Calculated properties

[r2SCAN] ZrTiIr2Bi2 [Pm]: energy above the hull (EAH) = 48 meV per atom, E_coh per atom = 5.53 eV per atom, crystal density = 12.16 g/cc, heat of formation with spin-orbit effects included = -0.601 eV per atom